Computed values

Co5 Fe3 [R-3m]
functional: DFT (r2SCAN)
orbital-resolved DOS at EF for Fe 3d (eV⁻¹ per Fe atom): 0.54
orbital-resolved DOS at EF for Co 3d (eV⁻¹ per Co atom): 0.70

V3Ru5 [Cmmm]
functional: DFT (r2SCAN)
ΔHf: -0.22 eV atom⁻¹

Y2PdAs2 [P63mc]
functional: DFT (r2SCAN)
theoretical energy band gap: 0.00 eV

Ba2PdCrO6 [P-3m1]
functional: DFT (r2SCAN)
volume per atom: 14.2 Å^3/atom

ordered Hf1.5Ti0.5CSb [P3m1]
functional: DFT (r2SCAN)
volume per atom: 16.7 Å^3/atom

CuC12N4H8Br2 [P-1]
functional: hybrid DFT (HSE06)
theoretical energy band gap: 2.98 eV

As1 Ni5 Sn1 [P4/mmm]
functional: DFT (r2SCAN)
σ_abs/V for a small spherical nanoparticle in water at λ = 400–700 nm: 21 μm²/μm³
σ_abs/V for a small spherical nanoparticle in water at λ = 700–1350 nm: 4.4 μm²/μm³

Nb4AuC2S [P-6m2]
functional: DFT (r2SCAN)
reflection dip wavelength λ_dip: 470 nm
minimum reflectance of the dip: 47 %

Ag1 La2 Zn2 [C2/m]
functional: DFT (r2SCAN)
σ_abs/V for a small spherical nanoparticle in water at λ = 400–700 nm: 25 μm²/μm³
σ_abs/V for a small spherical nanoparticle in water at λ = 700–1350 nm: 4.8 μm²/μm³

O2 Rb2 Se2 U1 [C2/m]
functional: r2SCAN+SOC
VB spin splitting: 0.00 meV
spin-splitting parameter α of the valence band: 0.00 eV Å
spin splitting ΔCB: 0.00 meV
SOC-induced spin-splitting parameter α (conduction band): 0.00 eV Å

Co1 Cs1 S3 Y1 [Cmcm]
functional: DFT (r2SCAN)
site-averaged Co spin moment (incl. induced contributions): 2.87 μ_B

Si3 Ti3 V2 [P63/mcm]
functional: DFT (r2SCAN)
σ_abs/V for a small spherical nanoparticle in water at λ = 400–700 nm: 14 μm²/μm³
σ_abs/V for a small spherical nanoparticle in water at λ = 700–1350 nm: 3.6 μm²/μm³

Pd2 Sc4 Zn5 [P2/m]
functional: DFT (r2SCAN)
ΔHf: -0.48 eV atom⁻¹

Eu1 Hg2 In1 [Fm-3m]
functional: DFT (r2SCAN)
g(EF): 0.47 per eV per atom

Cr2AsSe [P-6m2]
functional: DFT (r2SCAN)
As NQCC (absolute value): 7.95 MHz
highest nuclear quadrupole resonance frequency of arsenic: 3.98 MHz
selenium electric field gradient (Vzz): 2.87 ×10²¹ V/m²
Se quadrupolar asymmetry parameter ηQ: 0.00

Cu6 In1 O8 [Fm-3m]
functional: DFT (r2SCAN)
site-averaged Cu spin moment (incl. induced contributions): 0.60 μ_B

C1 Ca2 Ni6 Si1 [R-3m]
functional: DFT (r2SCAN)
remark: metallic, and in good metals electrons carry most of the heat
bulk modulus divided by modulus of rigidity: 2.51
longitudinal sound velocity: 6.06 km s⁻¹
vt: 3.09 km s⁻¹
Debye velocity: 3.46 km s⁻¹
ΘD: 432 K
theoretical minimum κL: 1.2 W m-1 K-1

Cs2CoO3 [Cmce]
functional: r2SCAN+U
net spin moment: 0.00 μB per atom

H1 Hf1 In1 [P-6m2]
functional: DFT (r2SCAN)
H 1s orbital occupancy per atom: 1.1
occupied H 1s band centre relative to EF: -6.46 eV

Fe1 Mg3 Mo4 O24 Sr8 [C2/m]
functional: r2SCAN+U shifted to the HSE06 gap
long-wavelength limit of the optical refractive index n∞: 2.35
optical dielectric constant: 5.53
index of refraction at 589 nm: 2.22
static electronic birefringence: 0.167
birefringence at 589 nm: 0.256
direct optical absorption onset E_onset at 1 μm⁻¹: 1.29 eV

Ag1 F6 Fr2 In1 [Fm-3m]
functional: DFT (r2SCAN)
average QTAIM atomic volume of Fr: 35.8 Å³
average QTAIM atomic volume of Ag: 19.3 Å³
average QTAIM atomic volume of In: 11.0 Å³
average QTAIM atomic volume of F: 14.8 Å³

Ba3Al11 [Immm]
functional: DFT (r2SCAN)
K0: 49 GPa

C12H26Cl2N6O12Pd [P-1]
functional: r2SCAN+rVV10
splitting of the top two valence bands: 0.75 eV

YbCdPb [P-62m]
functional: DFT (r2SCAN)
g(EF): 0.32 per eV per atom